CrGeS3 in #148; r2SCAN+rVV10; conduction-band effective mass parallel to the ab plane: 1.3 m0; me* along c: 5.8 m0
CuK2F8 in #12; r2SCAN meta-GGA; electron effective mass along the b axis: 1.9 m0; me* at 2° from c: 5.0 m0
Na2C6O6S2Cl4·2H2O in P21/c; r2SCAN+rVV10; electron effective mass along the b axis: 2.6 m0; me* along c: 16 m0
TlFeBr3 in Pnma; r2SCAN+U+rVV10; electron effective mass along the b axis: 1.1 m0; electron effective mass me* along the a direction: 1.3 m0; me* along c: 28 m0
VOF3 in #6; r2SCAN+rVV10; effective mass of electrons in the [101] direction: 3.6 m0
NbCo3Ba4O12 in #1; r2SCAN+U; electron eff. mass (12° off the (100) normal): 43 m0
TlCuHgS2 in P2/c; r2SCAN+rVV10; electron effective mass along a direction 15° from [10−1]: 0.11 m0; electron effective mass along the b axis: 0.50 m0; electron effective mass along a direction 11° from [101]: 1.0 m0
Mo3Fe2O12 in #2; r2SCAN+U; me* at 4° from c: 15 m0